Compound; Space group; Theory; Result
monoclinic Ba1 N6 Pu2 Sr3; C2/m, monoclinic; r²SCAN; energy separation to the next valence band of the same spin 0.00 eV
FrWF6; C2/c; r²SCAN+U; energy separation to the next valence band of the same spin 0.00 eV
V3Si2O5(OH)4; P31m; r²SCAN+U+rVV10; energy separation to the next valence band of the same spin 0.24 eV
Cs3Pm3PaS8; R-3m; r²SCAN+rVV10; "energy separation to the next valence band of the same spin 2.17 eV; absolute energy difference between the majority- and minority-spin VBMs 2.23 eV"
rhombohedral Na6 O6 Pu1; R-3, rhombohedral; r²SCAN; "energy separation to the next valence band of the same spin 0.81 eV; absolute energy difference between the majority- and minority-spin VBMs 1.33 eV"
Tutton salt Rb2Mn(SO4)2·6H2O; -; r²SCAN+U; "energy separation to the next valence band of the same spin 0.00 eV; absolute energy difference between the majority- and minority-spin VBMs 1.48 eV"
monoclinic Ca2 Cu1 O6 Te1; P21/c, monoclinic; r²SCAN; energy separation to the next valence band of the same spin 0.00 eV
orthorhombic Ce1 O4 Sc1 Sr1; Cmc21, orthorhombic; r²SCAN+U; "energy separation to the next valence band of the same spin 0.00 eV; absolute energy difference between the majority- and minority-spin VBMs 2.07 eV"
monoclinic K3 Te6 Tl1 U2; C2/m, monoclinic; r²SCAN+rVV10; energy separation to the next valence band of the same spin 0.09 eV
orthorhombic Al4 In1 Te7; Pmn21, orthorhombic; r²SCAN+rVV10; energy separation to the next valence band of the same spin 0.00 eV
monoclinic Co1 Rb1 Rh1 S3; P21/m, monoclinic; r²SCAN; energy separation to the next valence band of the same spin 0.01 eV
AgSn(SO4)2; R-3; r²SCAN; energy separation to the next valence band of the same spin 1.84 eV